First-principles data

1. FeBiO₄ in No. 65: PBEsol+DMFT max. long-lived d moment (PM state) 4.658 μ_B, highest instantaneous on-site magnetic moment of the d electrons 4.693 μ_B
2. MnCoPt₆ in No. 123: PBEsol+DMFT (remark: not the ground state) max. long-lived d moment (PM state) 4.010 μ_B, highest instantaneous on-site magnetic moment of the d electrons 4.114 μ_B
3. CrIr₃(100) slab in No. 59, 8.5 Å thick film: PBEsol+DMFT (remark: doubtful: the result may owe much to the strain of another method's geometry) max. long-lived d moment (PM state) 2.380 μ_B, highest instantaneous on-site magnetic moment of the d electrons 3.059 μ_B
4. CoPtNi₂ in No. 123, neutral Pt monovacancy (V_Pt), 32-atom supercell: PBEsol+DMFT max. long-lived d moment (PM state) 1.592 μ_B, highest instantaneous on-site magnetic moment of the d electrons 1.892 μ_B